DFT results

PBEsol run on w-BN [P63mc], Cu substituting for B, 1 in 24 finished: total spin magnetic moment of the cell = 2 μ_B, maximum site-projected spin moment = 0.624 μ_B
r2SCAN run on B2 NiMn [Pm-3m], Pd substitutional on Ni, substituted fraction x = 1/16 finished: density of states within about 0.4 eV of the Fermi energy = 0.482 states/eV per atom, spin polarization near the Fermi level = -36.16 %, total spin magnetic moment of the cell = 76.18 μ_B, maximum site-projected spin moment = 3.881 μ_B
PBEsol run on Br5 Fr2 Nb1 Se1 [I4mm], (100) surface, 7.6 Å thick film finished: electron affinity = 4.53 eV
rMS-RPBEl run on RhCo2Ni [P4mm] finished: magnetic moment = 1.29 μ_B/atom
r²SCAN+rVV10 run on In1 Ni6 Sb1 [P-6m2], neutral In-on-Ni antisite defect (site 2 of 2), 24-atom supercell finished: density of states within about 0.4 eV of the Fermi energy = 0.687 states/eV per atom
r2SCAN run on CaAg2SiSe4 [I222], (100) surface, 10.6 Å film finished: IP = 5.41 eV
LDA (VWN) run on MgTi2O4 spinel [Fd-3m], Ni substitutional on Ti, x_Ni = 25% finished: density of states within about 0.4 eV of the Fermi energy = 0.532 states/eV per atom, spin polarization near the Fermi level = -25.08 %, total spin magnetic moment of the cell = 1.538 μ_B, maximum site-projected spin moment = 1.330 μ_B
PBEsol run on ordered Sc0.75In0.125Ga0.125N [C2] finished: calculated energy gap = 0.78 eV
WC run on lithium magnesium nitride [F-43m], (110) surface, 3.5 Å thick film (remark: doubtful: it includes the strain energy of another functional's geometry) finished: surface energy σ = 1.18 J/m2
r²SCAN+SOC run on Cu1 Pd9 Sn2 [P4/mmm], As substitutional on Sn, substituted fraction x = 1/4 finished: density of states within about 0.4 eV of the Fermi energy = 0.752 states/eV per atom
MACE-MPA-0 (machine-learned potential) run on thallium(III) oxychloride, Br substitutional on Cl in a sheet, substituted fraction x = 1/8 finished: substitution energy E_sub = 0.20 eV
rVV10 run on TaS2 [R-3m], Au substituting for Ta, 1 in 8 finished: cell parameter a = 3.451 Å, c-axis length = 35.85 Å, ⟨d⟩ from the doped site to its 6 NNs = 2.636 Å, relative change in volume per atom = 2.037 %